Calculated properties

crystal & space group & case & functional & net spin on all the C atoms [electrons] & net spin on all the Ge atoms [electrons] & net spin on all the S atoms [electrons] \\
\hline
diamond-cubic Ge & Fd-3m & C on Ge's site next to S on Ge's site, at the measured lattice, charge +1, spin 1/2, about C3v symmetry & PBEsol on HSE06 geometries & 0.36 & 0.63 & 0.02 \\